First-principles data

Within PBEsol, a 2D sheet of ordered Sn0.5Ge0.5Se is found to have a lattice constant a of 4.069 Å, a lattice constant b of 4.229 Å, a mean distance to the nearest neighbour of 2.601 Å, a height between the outermost atoms of 2.674 Å, a shortest distance from Se to its first shell of neighbours of 2.519 Å and a longest distance from Se to its first shell of neighbours of 3.036 Å.